Computed values

| Formula | System | Method | Remark | Core-level Zr 3d5/2 binding-energy shift (relative to the substrate's own line) [eV] |
|---|---|---|---|---|
| bare monoclinic ZrO2(-111) | surface Zr atom (bonded to 6 O and H; 0.8 Å below the adsorbate-free surface's top heavy atom; one of 2 alike) beside reacted trisilylamine (split into SiH3 (on O) and H6NSi2 (on Zr)), coverage 0.75 per nm² | PBEsol ΔSCF on r²SCAN+rVV10 geometries | its lab check passed, but had no case like this; other products may be lower; less sure for a transition metal in a compound | -0.14 |